Simulation summary

Task: estimate the r2SCAN result for Y₂FePdC (P4/mmm).
Answer: principal EFG component Vzz at the Y site -17.3 ×10²¹ V/m², quadrupole asymmetry parameter for yttrium 0.07, principal EFG component Vzz at the Fe site -13.9 ×10²¹ V/m², quadrupole asymmetry parameter for iron 0.00, principal EFG component Vzz at the Pd site 4.27 ×10²¹ V/m² and quadrupole asymmetry parameter for palladium 0.00

Task: estimate the r2SCAN result for Tm₅Co₄Si₁₄ (P2₁/c).
Answer: Tm 5d partial density of states at the Fermi level per eV per Tm atom 0.42, Co 3d partial density of states at the Fermi level per eV per Co atom 0.49 and Si 3p partial density of states at the Fermi level per eV per Si atom 0.14

Q: What does r2SCAN give for Sr2Pd4AgSn3 (P-4m2)?
A: The unscreened plasma energy of the conduction electrons is 4.82 eV, the smallest eigenvalue of the unscreened plasma frequency tensor is 3.70 eV, the lowest plasmon excitation energy is 11.41 eV, the plasmonic quality factor −ε1/ε2 at 633 nm is 1.1, the solar energy absorption of an opaque layer is 34 % and the visible light transmittance of a 10 nm film is 50 %.

Task: estimate the r2SCAN+rVV10 result for Ba₃NbAs₄ (Pnma).
Answer: atomic volume 31.2 Å³/atom